DFT results

the reaction CH3* → CH2* + H* on Al/Co-terminated CoAl(110) precovered with 7.7 CH3 per nm², 0.91 nm² cell | RPBE//rev-vdW-DF2 (remark: not checked against measurements; the program warned about an electronic state) | ΔE$_{rxn}$ (species adsorbed separately) 0.21 eV